| compound | symmetry | system | functional | remark | result |
|---|---|---|---|---|---|
| Nb<sub>5</sub>S<sub>2</sub> | I4/mmm | neutral vacancy on the niobium sublattice (VNb) (4-fold site), cell size N<sub>atoms</sub> = 35 | r2SCAN | - | mean density of states in a window of roughly ±0.4 eV centred on E<sub>F</sub> 0.655 states/eV per atom |
| SrMg<sub>2</sub>AuGa | I4mm | neutral gold-on-gallium antisite (AuGa), cell size N<sub>atoms</sub> = 25 | r2SCAN | - | mean density of states in a window of roughly ±0.4 eV centred on E<sub>F</sub> 0.508 states/eV per atom |
| δ-tungsten carbide | - | - | MN12-L | - | mean density of states in a window of roughly ±0.4 eV centred on E<sub>F</sub> 0.123 states/eV per atom |
| V<sub>3</sub>Sn | P4/mmm | neutral vacancy on the vanadium sublattice (v<sub>V</sub>) (site 1 of 2), cell size N<sub>atoms</sub> = 32 | r2SCAN+SOC | - | mean density of states in a window of roughly ±0.4 eV centred on E<sub>F</sub> 0.902 states/eV per atom |
| TaPt2SSe5 | Cm | neutral Se vacancy (site 1 of 5), 36-atom cell | r2SCAN+D3(BJ) | doubtful: the average over energy may be far from the value at the Fermi level itself, and can even change the other way | mean density of states in a window of roughly ±0.4 eV centred on E<sub>F</sub> 0.255 states/eV per atom |
| Sc5SbSe5 | C2/m | - | r2SCAN | - | mean density of states in a window of roughly ±0.4 eV centred on E<sub>F</sub> 0.378 states/eV per atom |
| VBr2I | Cmcm | neutral Br vacancy, 32-atom cell | r2SCAN+D3(BJ) | doubtful | mean density of states in a window of roughly ±0.4 eV centred on E<sub>F</sub> 0.400 states/eV per atom |
| CsAgCl<sub>3</sub> | I4/mmm | - | vdW-DF2 | - | mean density of states in a window of roughly ±0.4 eV centred on E<sub>F</sub> 0.280 states/eV per atom |
| Hf2Zr16Zn3N3 | P-1 | far pair | PBEsol | - | mean density of states in a window of roughly ±0.4 eV centred on E<sub>F</sub> 0.849 states/eV per atom; energy change ΔE on forming the pair from isolated defects 0.008 eV |
| ordered TaW<sub>0.75</sub>Mo<sub>0.25</sub> | Pmmm | lead replacing tantalum (PbTa) (next to 4 Mo and 4 W), 1/16 substitution | HSE06 | - | mean density of states in a window of roughly ±0.4 eV centred on E<sub>F</sub> 0.596 states/eV per atom |
| Ni3Cu3Sn2 | Pmmm | - | HSE06 | - | mean density of states in a window of roughly ±0.4 eV centred on E<sub>F</sub> 0.350 states/eV per atom |
| ordered Zr<sub>3</sub>In<sub>0.75</sub>Ga<sub>0.25</sub> | P4/mmm | neutral vacancy on the indium sublattice (VIn) (site 2 of 2), cell size N<sub>atoms</sub> = 32 | PBEsol | - | mean density of states in a window of roughly ±0.4 eV centred on E<sub>F</sub> 0.983 states/eV per atom |
| Nb<sub>5</sub>Ru<sub>6</sub>Pd | Immm | - | LDA | - | mean density of states in a window of roughly ±0.4 eV centred on E<sub>F</sub> 0.795 states/eV per atom |
| AgIn | P6/mmm | - | HSE06 | - | mean density of states in a window of roughly ±0.4 eV centred on E<sub>F</sub> 0.321 states/eV per atom |
| TiHfZrTaSe8 | P2/m | - | HSE06+D3(BJ) | - | mean density of states in a window of roughly ±0.4 eV centred on E<sub>F</sub> 0.250 states/eV per atom; mixing energy relative to TiHf<sub>2</sub>TaSe<sub>8</sub> and TiZr<sub>2</sub>TaSe<sub>8</sub> in the P2/m structure 0.254 meV atom⁻¹ |
| ScPdNi<sub>4</sub> | F-43m | zirconium replacing scandium (ZrSc), 1/4 substitution | revTPSS | - | mean density of states in a window of roughly ±0.4 eV centred on E<sub>F</sub> 1.209 states/eV per atom |